DFT results

In2AlSb2As in P3m1, ε_biax = +1.2% in the (0001) plane | r2SCAN | softest optical mode frequency at q = 0 (negative if unstable): 34.57 1/cm
ordered Si0.125Ge0.875 in Amm2, -1% strain applied along the [010] axis | GFN1-xTB (tight binding) | softest optical mode frequency at q = 0 (negative if unstable): 47.59 1/cm
NaCl-type tin antimonide, ε_biax = +2.4% in the (001) plane | PBEsol | softest optical mode frequency at q = 0 (negative if unstable): 43.50 1/cm
YPdZnAl in F-43m, in the ScPdZnAl lattice | PBE | softest optical mode frequency at q = 0 (negative if unstable): 124.7 1/cm